Formula; Space group; Functional; Occupation n_5d per Ir atom; Barycentre of the filled part of the Ir 5d band referenced to the Fermi energy [eV]; Occupation n_3d per Zn atom; Barycentre of the filled part of the Zn 3d band referenced to the Fermi energy [eV]
SrIr2Zn; R-3m; DFT (r2SCAN); 8.3; -2.80; 9.9; -7.37